Calculated properties

Calculations on triclinic BeInAlTeSe₃ (No. 1) with rVV10 (remark: doubtful: it includes the strain energy of another functional's geometry) yield an energy of mixing from BeInAlSe4 and BeInAlTe4 in the I-4 structure of 10.87 meV/atom.